Calculated properties

When a surface W atom (bonded to 10 W, and to Mg of the adsorbate; 0.1 Å below the adsorbate-free surface's top heavy atom; one of 2 alike) beside intact adsorbed MgCp2 on bare (110)-oriented tungsten surface (adsorption density 0.88 nm⁻²) is calculated with r2SCAN+rVV10 (remark: partly dissociated, with a bond stretched by over 18%), the smallest bond length d(W–W) is 2.62 Å, the d_max(W–W) is 3.26 Å and the W–Mg bond length to the adsorbate is 2.80 Å.